Computed values

| Formula | Symmetry | Case | Theory | Remark | Result | measured |
|---|---|---|---|---|---|---|
| hcp iron | - | under biaxial strain of +1.5% in the (0001) plane, other dimensions fixed | optB88-vdW | - | density of electronic states g(E) within roughly 0.2 eV on either side of the Fermi level 1.289 states/eV per atom; average Fermi velocity 3.545 10⁵ m/s; energy relative to the unstrained structure 10.88 meV per atom; mean in-plane stress (negative in compression) 8.309 GPa | - |
| half-Heusler HfPtSn | - | - | r²SCAN | - | lowest zone-center optical phonon frequency (negative if imaginary) 153.2 cm^-1; average high-frequency dielectric constant 14.75; orientationally averaged refractive index in the long-wavelength limit 3.840; double refraction (ne − no) 0.000 | - |
| barium strontium zirconium oxide BaSrZr2O6 | R3m | +2.25% isotropic strain within the (0001) plane | rigid-ion Morse (force field) | doubtful | volume 15.0 Å³/atom | - |
| Mg2Zn5O7 | R3m | +1% biaxial strain in the (10-10) plane | r²SCAN | - | volume 12.0 Å³/atom | - |
| tantalum tungsten nitride Ta3W3N4 | P4mm | - | PET-OMat-S (machine-learned potential) | - | E_form -0.66 eV atom⁻¹ | - |
| chromium germanium telluride (CrGeTe3) | - | sheet, both in-plane lattice constants changed by +1.2% | PBEsol | - | highest spin magnetic moment among all atomic sites 3.007 μB; energy relative to the unstrained structure 2.532 meV per atom; avg. in-plane σ2D (tension > 0) 0.880 N/m | - |
| HfSi2O6 | C222 | - | SCAN | - | theoretical energy gap 5.30 eV | - |
| InAl2N2As | P3m1 | - | PET-OMat-S (machine-learned potential) | - | lowest zone-center optical phonon frequency (negative if imaginary) 99.27 cm^-1 | - |
| Zr2Ni2ZnGe | Amm2 | -1% uniaxial strain along [010] | PBE | - | magnetic moment per atom 0.14 μ_B/atom | - |
| cesium rubidium zirconium iodide CsRbZrI6 | F-43m | - | MACE-MPA-0 (machine-learned potential) | without LO-TO splitting | highest Γ-point phonon frequency 176 cm^-1 | - |
| titanium tantalum silicide TiTaSi2 | R-3m | - | PBE | - | E_form -0.27 eV atom⁻¹ | - |
| Fe-Co-Ni-Pt compound FeCoNiPt | P4/mmm | - | MACE-MPA-0 (machine-learned potential) | - | volume 12.7 Å³/atom | - |
| gallium indium arsenide GaInAs2 | P4/mmm | - | PBE | - | E_form 0.12 eV atom⁻¹ | - |
| Mn-Co-Ni compound MnCoNi6 | P4/mmm | +1.6% isotropic strain within the (001) plane | PBEsol | - | lattice strain perpendicular to the (001) planes -1.788 % | - |
| Ga4As3Bi | Pmm2 | - | PBEsol | without LO-TO splitting | highest Γ-point phonon frequency 258 cm^-1 | - |
| tin(IV) bromide (SnBr4) | P21/c | at 4 GPa | r2SCAN+D3(BJ) | - | hole effective mass (harmonic mean over directions) 0.789 m_0 | - |
| barium calcium ruthenium oxide BaCaRu2O6 | I-42m | with the lattice vectors of SrCaRu2O6 | PBE | - | density of electronic states g(E) within roughly 0.2 eV on either side of the Fermi level 0.447 states/eV per atom; spin polarization around the Fermi energy -36.37 %; highest spin magnetic moment among all atomic sites 1.276 μB | - |
| LiNbO3-type InFeO3 | - | +2% isotropic strain within the (11-20) plane | PBEsol | not the ground state | magnetic moment per atom 0.64 μ_B/atom | - |
| CoNiGe2 | Pmc21 | -1% biaxial strain in the (100) plane | r²SCAN | - | density of electronic states g(E) within roughly 0.2 eV on either side of the Fermi level 0.242 states/eV per atom; energy relative to the unstrained structure 1.647 meV per atom; mean in-plane stress (negative in compression) -2.320 GPa | - |
| cobalt zinc chromium oxide CoZnCrO4 | Imma | - | r²SCAN | - | highest spin magnetic moment among all atomic sites 2.850 μB | - |
| tantalum niobium oxide TaNbO5 | Pmc21 | +3% isotropic strain within the (010) plane | RPBE | doubtful | hole effective mass (harmonic mean over directions) 4.707 m_0 | - |
| GeSi4C5 | I-4m2 | - | PBE+D3(BJ) | - | theoretical energy gap 1.45 eV | - |
| double perovskite strontium magnesium molybdate | I4/m | -1.2% strain applied along the [100] axis | r2SCAN+D3(BJ) | - | energy relative to the unstrained structure 1.203 meV per atom; stress along the uniaxial loading direction (positive for tension) -2.662 GPa | - |
| LaCN | C2/m | - | r2SCAN+SOC | - | theoretical energy gap 0.25 eV | - |
| 15R-silicon carbide | R3m | - | PBE | - | a 3.095 angstrom; lattice parameter c 37.97 angstrom; density ρ 3.171 g cm⁻³; mean distance to the closest neighbouring atom 1.895 angstrom | a = 3.073, c = 37.7 Å (15R), density = 3.21 g/cm³ (15R) |
| hafnium disulfide (HfS2) | - | sheet | PBEsol | - | E_vac − E_CBM 5.19 eV | - |
| Ca2Pb3Sn3 | P-4m2 | - | PBEsol | - | volume 27.3 Å³/atom | - |
| InGaN2 | P-4m2 | -1% uniaxial strain along [100] | PBEsol | - | volume 13.2 Å³/atom | - |
| Au-Sc-Zn compound AuScZn2 | Fm-3m | with the lattice vectors of AuAgZn2 | PET-MAD-S 1.6 (machine-learned potential) | - | lowest zone-center optical phonon frequency (negative if imaginary) 126.6 cm^-1 | - |
| Hf4SSe6Te | P3m1 | -3% strain applied along the [1-100] axis | PBE+D3(BJ) | - | volume 23.9 Å³/atom | - |
| ruthenium iridium oxide RuIr3O8 | R-3 | -0.8% isotropic strain within the (0001) plane | PBE | - | volume 9.8 Å³/atom | - |
| Ru-Fe compound RuFe | Cm | -0.5% isotropic strain within the (001) plane | MACE-MPA-0 (machine-learned potential) | - | energy relative to the unstrained structure 0.537 meV per atom; mean in-plane stress (negative in compression) -1.382 GPa | - |